MoF5* → MoF4* + F* on Mo(110) with 10.7 × 10¹⁴ F atoms/cm² present beforehand, supercell area of 1.12 nm² by rev-vdW-DF2 (remark: the layer has a lower arrangement that the search missed; the layer rearranges into a higher form than its reference, and a lower one may exist) -> length of the breaking Mo-F bond in the transition state 2.24 angstrom, magnitude of the TS imaginary frequency with the slab atoms held fixed 20 1/cm, net atomic Bader charges summed over the adsorbate in the transition state -1.35 e, ZPE correction to the forward barrier -0.01 eV